Simulation summary

## orthorhombic Ge1 Ir2 Si3 Ti4 (space group Imma)
DFT-HSE06 results
remark: doubtful: it includes the strain energy of another functional's geometry
E − E(Amm2 ordering): 3.821 meV per atom

## orthorhombic Al3 As2 Ga1 P1 Sb1 (space group Imm2), Imm2-ordered, unlike-pair fraction 100%
DFT-HSE06 results
E − E(Amm2 ordering): 7.300 meV per atom

## triclinic ordered Ta$_{1.5}$Nb$_{0.5}$Ru (space group P$\bar{1}$)
OFR2 results
remark: doubtful: it includes the strain energy of another functional's geometry
E − E(Amm2 ordering): -1.551 meV per atom

## orthorhombic ordered Sn$_{0.25}$Ge$_{0.125}$Si$_{0.625}$ (space group Imm2)
DFT-r2SCAN results
E − E(Amm2 ordering): 11.97 meV per atom